When SnH3Cl [Cmc2_1] is calculated with DD-RSH-CAM, the computed bandgap energy is 7.56 eV. When InSbS2 [R3m] is calculated with r2SCAN50, the computed bandgap energy is 2.26 eV.